Computed values

- amorphous HfO2 surface with an OH density of 6.7 nm⁻², reaction O-H* + HfCp(NMe2)3 → O-Hf(C5H5)(NMe2)2* + HNMe2 (HfCp(NMe2)3 = (cyclopentadienyl)tris(dimethylamido)hafnium) at a full inhibitor layer of 1,3-dimethylimidazol-2-ylidene (bound by IMe + H* → C5H9N2*; 0.8 per nm²), 10 Pa gas pressure, 1.19 nm² cell: transition-state theory on r2SCAN+rVV10 (remark: not checked against measurements; from a constrained structure, not a true saddle; one patch of a glass that a learned potential made; the rate leaves out the wait in a deeper state, so may be far too fast; the top may be a constrained point on the way into the layer; with estimated vibrations) Arrhenius parameter Ea for the rate constant from the adsorbed state at 250 °C 0.42 eV, lg(A/s⁻¹) for the forward reaction of the adsorbed reactant, T = 250 °C 13.1, lg(k/s⁻¹) for the reaction starting from the adsorbed state, 250 °C 9.1, log10 of the rate constant of the reverse reaction in s⁻¹ at 250 °C -0.8, lg of the reactive collision probability at the surface at 250 °C -2.3
- amorphous Si3N4 film surface with NH2 and NH site densities of 4.3 and 4.3 nm⁻², respectively, reaction N-H* + SiHCl3 → N-SiHCl2* + HCl, 10 Pa gas pressure, 1.16 nm² cell: transition-state theory on ωB97M-V//r2SCAN+rVV10 (remark: r2SCAN+rVV10 missed its lab check on sticking probabilities; includes a surface proton's move; its edge-sharing tetrahedra may be unusually reactive; one patch of a glass that a learned potential made; the slab has a lower form) Arrhenius parameter Ea for the rate constant from the adsorbed state at 250 °C 0.53 eV, lg(k/s⁻¹) for the reaction starting from the adsorbed state, 250 °C 7.6
- amorphous Al2O3 with 7.2 OH per nm², reaction OH* + PhCOOH → C7H5O2* + H2O (PhCOOH = benzoic acid), 1.11 nm² cell, gas at 10 Pa: transition-state theory on ωB97M-V//r2SCAN+rVV10 (remark: r2SCAN+rVV10 missed its lab check on sticking probabilities; a lower path may exist; an unconfirmed saddle; includes a surface proton's move; one patch of a glass that a learned potential made; the slab has a lower form; with estimated vibrations) Arrhenius parameter Ea for the rate constant from the adsorbed state at 250 °C 0.49 eV, lg(k/s⁻¹) for the reaction starting from the adsorbed state, 250 °C 8.9
- amorphous SiO2 surface with an OH density of 4.1 nm⁻², reaction Ru(chd)(CO)3 → Ru(chd)(CO)2* + CO (Ru(chd)(CO)3 = tricarbonyl(1,3-cyclohexadiene)ruthenium) at a full inhibitor layer of trimethoxy(propyl)silane (bound by Si(nPr)(OMe)3 + H* → SiC5H13O2* + CH4O; 2.8 per nm²), less one molecule per cell,, 10 Pa gas pressure, 1.45 nm² cell: transition-state theory on optB88-vdW//r2SCAN+rVV10 (remark: not checked against measurements; an unconfirmed saddle; one patch of a glass that a learned potential made; the slab has a lower form; with estimated vibrations) Arrhenius parameter Ea for the rate constant from the adsorbed state at 250 °C 1.49 eV, lg(k/s⁻¹) for the reaction starting from the adsorbed state, 250 °C -1.8, log10 of the rate constant of the reverse reaction in s⁻¹ at 250 °C 11.4, lg of the reactive collision probability at the surface at 250 °C -11.6
- bare Ru(0001) slab, reaction MoF6 → MoF5* + F*, 10 Pa gas pressure, 1.01 nm² cell: transition-state theory on optB88-vdW//r2SCAN+rVV10 (remark: r2SCAN+rVV10 missed its lab check on sticking probabilities) Arrhenius parameter Ea for the rate constant from the adsorbed state at 250 °C 0.03 eV, lg(k/s⁻¹) for the reaction starting from the adsorbed state, 250 °C 12.4, log10 of the rate constant of the reverse reaction in s⁻¹ at 250 °C 6.4, lg of the reactive collision probability at the surface at 250 °C 0.0
- bare Cu(111) slab, reaction HfCp(NMe2)3 → C11H22HfN3* + H* (by C-H scission; HfCp(NMe2)3 = (cyclopentadienyl)tris(dimethylamido)hafnium) at a full inhibitor layer of butanethiol (bound by BuSH → C4H9S* + ½ H2; 6.1 per nm²), less one molecule per cell,, 10 Pa gas pressure, 1.48 nm² cell: transition-state theory on rev-vdW-DF2//r2SCAN+rVV10 (remark: not checked against measurements; a surface atom is drawn up, over an unknown barrier; an unconfirmed saddle; with estimated vibrations) Arrhenius parameter Ea for the rate constant from the adsorbed state at 250 °C 2.47 eV, lg(k/s⁻¹) for the reaction starting from the adsorbed state, 250 °C -11.1, lg of the reactive collision probability at the surface at 250 °C -25.2
- amorphous Ta2O5 surface with an OH density of 4.7 nm⁻², reaction C4H12NOSi* + H2 → C4H13NOSi + H* at a full inhibitor layer of bis(dimethylamino)dimethylsilane (bound by SiMe2(NMe2)2 + H* → SiC4H12N* + C2H7N; 3.1 per nm²), 10 Pa gas pressure, 1.27 nm² cell: transition-state theory on r2SCAN+rVV10 (remark: this method missed its lab check on layers' densities and losses; an unconfirmed saddle; one patch of a glass that a learned potential made; the slab has a lower form; with estimated vibrations) Arrhenius parameter Ea for the rate constant from the adsorbed state at 250 °C 1.72 eV, lg(A/s⁻¹) for the forward reaction of the adsorbed reactant, T = 250 °C 10.3, lg(k/s⁻¹) for the reaction starting from the adsorbed state, 250 °C -6.2, log10 of the rate constant of the reverse reaction in s⁻¹ at 250 °C 11.8, lg of the reactive collision probability at the surface at 250 °C -18.4
- bare W(110) slab, reaction [C5H14NSi]* + SiH2I2 → I* + [C5H14NSi]SiH2I* at a full inhibitor layer of (dimethylamino)trimethylsilane (bound by SiMe3(NMe2) → SiC5H14N* + ½ H2; 2.0 per nm²), 10 Pa gas pressure, 1.48 nm² cell: transition-state theory on r2SCAN+rVV10 (remark: not checked against measurements; with estimated vibrations) Arrhenius parameter Ea for the rate constant from the adsorbed state at 400 °C 0.68 eV, lg(A/s⁻¹) for the forward reaction of the adsorbed reactant, T = 400 °C 12.9, lg(k/s⁻¹) for the reaction starting from the adsorbed state, 400 °C 7.8, lg of the reactive collision probability at the surface at 400 °C -7.0
- NH-terminated TiN(111) (a full NH monolayer on the sites of the next N layer), reaction N-H* + MoO2Cl2 → N-MoO2Cl* + HCl, 10 Pa gas pressure, 0.93 nm² cell: transition-state theory on rev-vdW-DF2//r2SCAN+rVV10 (remark: this method missed its lab check on sticking probabilities; crowded by its periodic images; the adsorbed molecule is an ion) Arrhenius parameter Ea for the rate constant from the adsorbed state at 250 °C 1.05 eV, lg(k/s⁻¹) for the reaction starting from the adsorbed state, 250 °C 1.2
- bare Mo(110) slab, reaction Mo(PhEt)2 → C16H19Mo* + H* (by C-H scission; Mo(PhEt)2 = bis(ethylbenzene)molybdenum) at a full inhibitor layer of aniline (bound by aniline → C6H6N* + ½ H2; 2.6 per nm²), less one molecule per cell,, 10 Pa gas pressure, 1.54 nm² cell: transition-state theory on rev-vdW-DF2//r2SCAN+rVV10 (remark: not checked against measurements; a spectator ligand has slipped on or left its metal; with estimated vibrations) Arrhenius parameter Ea for the rate constant from the adsorbed state at 250 °C 0.04 eV, lg(k/s⁻¹) for the reaction starting from the adsorbed state, 250 °C 12.7, log10 of the rate constant of the reverse reaction in s⁻¹ at 250 °C 3.5
- hydroxylated ZrO2(-111) in the monoclinic phase, with 4.5 bridging OH/nm², reaction [C4H8O]H* + MoO2Cl2 → [C4H8O]MoO2Cl* + HCl at a full inhibitor layer of butanal (bound by butanal + H* → C4H9O*; 3.0 per nm²), 10 Pa gas pressure, 1.33 nm² cell: transition-state theory on optB88-vdW//r2SCAN+rVV10 (remark: not checked against measurements; with estimated vibrations) Arrhenius parameter Ea for the rate constant from the adsorbed state at 400 °C 0.28 eV, lg(k/s⁻¹) for the reaction starting from the adsorbed state, 400 °C 11.1, log10 of the rate constant of the reverse reaction in s⁻¹ at 400 °C 8.3, lg of the reactive collision probability at the surface at 400 °C 0.0
- amorphous TiO2 surface with an OH density of 4.1 nm⁻², reaction O-H* + Hf(NMe2)4 → O-Hf(NMe2)3* + HNMe2 (Hf(NMe2)4 = tetrakis(dimethylamido)hafnium) at a full inhibitor layer of (dimethylamino)trimethylsilane (bound by SiMe3(NMe2) + H* → SiC3H9* + C2H7N; 3.4 per nm²), less one molecule per cell,, 10 Pa gas pressure, 1.46 nm² cell: transition-state theory on optB88-vdW//r2SCAN+rVV10 (remark: not checked against measurements; one patch of a glass that a learned potential made; with estimated vibrations) Arrhenius parameter Ea for the rate constant from the adsorbed state at 250 °C 0.02 eV, lg(k/s⁻¹) for the reaction starting from the adsorbed state, 250 °C 9.0, log10 of the rate constant of the reverse reaction in s⁻¹ at 250 °C 3.4, Arrhenius activation energy for desorption of the gaseous product at 250 °C 0.62 eV, log10 of the rate coefficient for desorption of the gaseous product in s⁻¹ at 250 °C 12.0, lg of the reactive collision probability at the surface at 250 °C -0.3